When Sb substituting for Ni in L12 Ni3Ge (Pm-3m) (1 in 24) is calculated with v2-sregTM (remark: doubtful: the average over energy may be far from the value at the Fermi level itself, and can even change the other way), the mean density of states in a window of roughly ±0.4 eV centred on E$_{F}$ is 0.638 states/eV per atom.

We ran SG4 on SrNi4Sn2 (I4/mcm) and found that its mean density of states in a window of roughly ±0.4 eV centred on E$_{F}$ is 0.804 states/eV per atom.

When the point defect I$_\text{Te}$ (4-fold site) in Rh$_{3}$Te$_{8}$ (R$\bar{3}$, #148) (1 in 24) is calculated with HSE, the mean density of states in a window of roughly ±0.4 eV centred on E$_{F}$ is 0.215 states/eV per atom.

When a neutral Se vacancy (site 7 of 9) in Pt5SSe9 (P3m1) (45-atom cell) is calculated with optB88-vdW, the mean density of states in a window of roughly ±0.4 eV centred on E$_{F}$ is 0.264 states/eV per atom.

We ran BEEF-vdW on NbNiTa (Fmmm, #69) and found that its mean density of states in a window of roughly ±0.4 eV centred on E$_{F}$ is 1.030 states/eV per atom.

When Fe$_{3}$S$_{4}$Tl$_{2}$ (C2/m, #12) is calculated with r²SCAN+rVV10, the mean density of states in a window of roughly ±0.4 eV centred on E$_{F}$ is 0.704 states/eV per atom.

We ran N12 on the point defect Ta$_\text{Ca}$ (next to 6 Ge) in CaGeIn (P6$_{3}$/mmc, #194) (6.25% Ta) and found that its mean density of states in a window of roughly ±0.4 eV centred on E$_{F}$ is 0.337 states/eV per atom.

When Ba$_{3}$O$_{6}$RuSb$_{2}$ (P$\bar{3}$m1, #164) is calculated with OFR2, the mean density of states in a window of roughly ±0.4 eV centred on E$_{F}$ is 0.351 states/eV per atom.